Simulation summary

* orthorhombic Zr2VGe6 (C222): r2SCAN+SOC volume per atom 16.9 Å3/atom